We ran r²SCAN+rVV10 on pre-fluorinated wurtzite ZnO(10-10) (rearranged, F-bearing) that has lost 1.5 O/nm² and gained 2 F in place of each lost atom (1.34 nm^2 surface supercell) (remark: a rebuilt layer, which a real surface needn't reach; from a provisional projection) and found that its ⟨ICOHP⟩ before modification (intact back bonds to F and O, surface Zn receiving 1 added F) is -1.92 eV and its modified-surface average ICOHP of uncleaved back bonds to fluorine and oxygen, for surface zinc bound to 1 of the introduced fluorine atoms is -1.91 eV.